Formula  Space group  Functional  Bulk elastic modulus [GPa]
GaAlSb2  Pmm2  DFT (r2SCAN)  55
Ti3Cu  Pm-3n, No. 223  EAM (force field)  96